## amorphous In-Ga-Zn oxide (In:Ga:Zn = 3:1:1), O atom (bonded to 3 In and 1 Zn; 3.09 Å from the defect) at an O vacancy holding one H (charge +1; as H on metal; the missing O was bonded to 2 In and 2 Zn; nearest metals Zn at 1.9 Å, Zn at 1.9 Å, In at 2.1 Å, In at 2.5 Å and Zn at 3.7 Å)
r2SCAN meta-GGA results
remark: such values missed their lab check; a learned potential made the glass
¹⁷O quadrupole coupling constant (C_Q): -1.54 MHz
asymmetry parameter of the nuclear quadrupole interaction: 0.77

## anatase-type TiO2–GeO2 superlattice with (001) stacking, 5 and 1 cation planes in turn, stress-free, space group I-4m2, the ideal anatase cell's axes a ≤ b
DFT-LDA results
remark: the same calculation in r2SCAN+rVV10 missed its lab check
frequency of the soft mode polarized along a: 255 1/cm
soft-mode wavenumber along b: 255 1/cm
frequency of the c-polarised soft phonon: 388 1/cm
fractional soft-mode contribution to ε_ion along a: 0.50
Δε_soft/ε_ion along b: 0.50
relative weight of the soft mode in the phonon part of the permittivity (E ∥ c): 0.22